Computed values

CaI3K [Cmcm] by r²SCAN+rVV10 => theoretical lowest direct bandgap 4.10 eV, theoretical band gap with SOC 3.68 eV
Ba2InLaSe4 [P2/m] by r²SCAN+rVV10 => ΔHf -1.92 eV/atom
C6Cs2N6RuZn [Fm-3m] by r2SCAN meta-GGA => η of the EFG at N 0.00, abs(CQ) for N 2.89 MHz, position of the highest-frequency peak in the nitrogen NQR spectrum 2.17 MHz
K2MgCl3F [Immm] by r²SCAN shifted to the HSE06 gap => absorption threshold for vertical transitions at α = 1 μm⁻¹ 6.97 eV, theoretical absorption onset energy minus bandgap 0.32 eV, absorption threshold for vertical transitions at α = 10 μm⁻¹ 7.63 eV, coefficient of direct absorption for 589 nm light 0.00 per μm, ideal solar cell efficiency for a 0.5 μm thick absorber with direct absorption only 0.0 %